r²SCAN run on monoclinic HfO2, Rh replacing Hf (Rh_Hf), net spin 1 μB at charge -2 and 0 μB at charge -3, in a metastable form at charge -2 (remark: the host also self-traps holes; from an extrapolated curve; such barriers missed their lab check, and real ones can be far lower) finished: E_b,p (classical, CC diagram, q = -3 before capture) = 1.91 eV